First-principles data

formula	case	method	principal ¹³C hyperfine value (smallest in size) [MHz]	principal ¹³C hyperfine value (middle in size) [MHz]	principal ¹³C hyperfine value (largest in size) [MHz]	core-polarization part of the isotropic ¹³C hyperfine coupling [MHz]
diamond (carbon)	Ag(C) defect, charge +1, spin 1, about C3v symmetry, nucleus: C with 4 C at 1.51 to 1.56 Å and 1 Ag at 2.50 Å, 1.51 Å from the atom with the most spin, mean of 3 alike	hybrid DFT (HSE06)	-7.15	-8.63	-9.48	0.63